a free-standing (011) slab of monoclinic (P21/c) HfO<sub>2</sub> with 8 cation layers (with 2 × (O replaced by 2 F) on each face per 37 Å² cell) was studied in r²SCAN+rVV10 (remark: not checked against measurements), where its spacing between cation layers 1 and 2 (counted from the surface, mean of both faces) equals 1.566 Å, its spacing between cation layers 2 and 3 (counted from the surface, mean of both faces) equals 2.117 Å, its spacing between cation layers 3 and 4 (counted from the surface, mean of both faces) equals 1.554 Å and its spacing between cation layers 4 and 5 (counted from the surface, mean of both faces) equals 2.132 Å.
Within r²SCAN+rVV10, a free-standing (010) slab of monoclinic (P21/c) ZrO<sub>2</sub> with 6 cation layers (with 2 H2O taken up on each face per 27 Å² cell) (remark: not checked against measurements; sensitive to the arrangement of H) is found to have a spacing between cation layers 1 and 2 (counted from the face with the higher vacuum level) of 2.625 Å, a spacing between cation layers 2 and 3 (counted from the face with the higher vacuum level) of 2.621 Å, a spacing between cation layers 3 and 4 (counted from the face with the higher vacuum level) of 2.618 Å, a spacing between cation layers 4 and 5 (counted from the face with the higher vacuum level) of 2.619 Å and a spacing between cation layers 5 and 6 (counted from the face with the higher vacuum level) of 2.634 Å.